transition-state theory on ωB97M-V//r2SCAN+rVV10 run on a-SiO2 with an OH site density of 4.1 sites/nm², reaction O-H* + Ru(tmm)(CO)3 → O-Ru(CO)3(tmm·H)* (Ru(tmm)(CO)3 = tricarbonyl(trimethylenemethane)ruthenium) at a full inhibitor layer of butylphosphonic acid (bound by BuPO3H2 + OH* → PC4H10O3* + H2O; 3.4 per nm²), less one molecule per cell,, 1.45 nm² periodic slab, gas held at 10 Pa (remark: not checked against measurements; one patch of a glass that a learned potential made; the slab has a lower form; with estimated vibrations) finished: log10(k/s⁻¹) from the adsorbed state at 250 °C = -4.4
transition-state theory on rev-vdW-DF2//r2SCAN+rVV10 run on amorphous Si3N4 with 4.3 NH2 and 4.3 NH per nm², reaction N-H* + MoO2Br2 → N-MoOBr2(OH)*, 1.16 nm² cell, gas at 10 Pa (remark: this method missed its lab check on sticking probabilities; a lower path may exist; its edge-sharing tetrahedra may be unusually reactive; one patch of a glass that a learned potential made; the slab has a lower form; with estimated vibrations) finished: log10(k/s⁻¹) from the adsorbed state at 250 °C = 5.1